Computed values

KRbNbBr2I4 (C2) was studied in GGA-PBEsol, where its E_f equals -1.2 eV atom⁻¹.

Within r²SCAN, Hg₃SSe₂ (Cmc2₁) is found to have an E_f of -0.2 eV atom⁻¹.